Calculated properties

## Ru (0001), bare, reaction [C4H6O2]H* + RuO4 → [C4H6O2]ORuO2(OH)* at a full inhibitor layer of butanoic acid (bound by nPrCOOH → C4H7O2* + ½ H2; 6.3 per nm²), lateral cell area 1.57 nm², under 10 Pa of gas
transition-state theory on optB88-vdW//r2SCAN+rVV10 results
remark: not checked against measurements; an unconfirmed saddle; with estimated vibrations
base-10 logarithm of the reverse rate coefficient in s⁻¹ at 250 °C: -6.3
log10 of the fraction of impinging molecules that react at 250 °C: -10.3